Simulation summary

Calculations on hexagonal Pd2Ge in P-62m, hexagonal with r²SCAN yield a V/N of 15.1 A^3/atom.
With r²SCAN+U, we obtain for MgFeV2O7 in Cc a formation energy per atom of -2.39 eV atom⁻¹.